Simulation summary

## BiAsS3 (R3m)
LDA results
average electron effective mass: 0.41 m_0

## zirconium germanate (ZrGeO4) (Cmmm)
rigid-ion Morse (force field) results
VRH shear modulus G: 135.3 GPa
isotropic Young's modulus in the Voigt–Reuss–Hill (VRH) scheme: 348.6 GPa
ν (Hill average): 0.288
longitudinal sound velocity v_l (polycrystalline): 8.932 km s⁻¹
aggregate shear-wave velocity V_S: 4.870 km s⁻¹
Debye temperature from elastic constants: 725.9 K

## C12H11Cl3CoN6 (P-1), under an applied pressure of 1 GPa
r²SCAN+rVV10 results
maximum local spin moment: 2.457 μB

## W8Ta2Al (C2/m)
PBEsol results
remark: without LO-TO splitting
ω_max(Γ): 308 cm^-1

## CoTi2Sb (P2_1/m), using the Zr2CoSb cell parameters
HISS results
calculated band-gap energy: 0.00 eV

## CoZrSi (Pnma), (100) in-plane biaxial strain of +1.5%
HSE06 results
mean density of states in a window of roughly ±0.4 eV centred on E_F: 0.472 states/eV per atom
energy difference ΔE with respect to the unstrained lattice: 7.516 meV atom⁻¹
mean in-plane stress σ_∥ (positive = tensile): 5.418 GPa

## C14H12N2S4 (P-1), at 2 GPa
HISS results
calculated band-gap energy: 1.98 eV

## Pt3S3Se2Te (P3m1)
LDA results
mean density of states in a window of roughly ±0.2 eV centred on E_F: 0.591 states/eV per atom

## Ce2Cu2Cd (Immm)
PBEsol results
remark: doubtful
mean density of states in a window of roughly ±0.2 eV centred on E_F: 2.522 states/eV per atom

## GaZnLa (P6_3/mmc)
HISS results
volume: 23.6 Å³ per atom

## MgZn2Te3 (Imm2)
r2SCAN results
enthalpy of formation: -0.72 eV/atom

## SnRuLa3 (Pm-3m), under an applied pressure of 4 GPa
HSE06 results
volume: 30.1 Å³ per atom

## B5N4P (Imm2)
RPA@r²SCAN results
enthalpy of formation: -0.80 eV/atom

## ordered Zn0.8Cd0.2S0.8Te0.2 (I4/m)
PBEsol results
mean density of states in a window of roughly ±0.2 eV centred on E_F: 0.198 states/eV per atom

## Sc4GeTe3 (Pm-3m)
r²SCAN+SOC results
mean density of states in a window of roughly ±0.2 eV centred on E_F: 0.434 states/eV per atom

## ordered Ac2Si0.5Ge0.5I2 (P2/m), (001) in-plane biaxial strain of +2.4%
B1WC results
calculated direct gap E_g,dir: 1.135 eV

## NbNaCs2OF5 (I4mm), +1% uniaxial strain parallel to [110]
r2SCAN results
mean density of states in a window of roughly ±0.2 eV centred on E_F: 0.547 states/eV per atom
energy difference ΔE with respect to the unstrained lattice: 0.136 meV atom⁻¹
longitudinal stress in uniaxial tension (+) or compression (−): 0.429 GPa

## TaRhNi4 (F-43m)
PBEsol results
softest optical mode frequency at q = 0 (negative if unstable): 114.6 cm^-1

## C34H54Se2 (P-1)
HSE06+D3 results
crystallographic density D_x: 1.371 g/cm^3
mean nearest-neighbour distance: 1.130 Å
unit-cell edge length a: 4.092 Å
lattice constant b: 6.084 Å
unit-cell parameter c: 30.64 Å
⟨d⟩ from the Se site to its 2 NNs: 1.881 Å

## Ga2Au2HfMg2 (R-3m)
PBEsol results
mean density of states in a window of roughly ±0.2 eV centred on E_F: 0.383 states/eV per atom

## CoRu3WSi5 (P4mm)
r²SCAN+rVV10 results
mean density of states in a window of roughly ±0.2 eV centred on E_F: 0.452 states/eV per atom

## La2PdCdSb2O2 (P-4m2)
MACE-MPA-0 (machine-learned potential) results
volume: 21.7 Å³ per atom

## LuGaO3 (Cmcm)
AM05 results
calculated direct gap E_g,dir: 3.254 eV

## Mg4S2SeTe (P3m1)
PBEsol results
enthalpy of formation: -1.18 eV/atom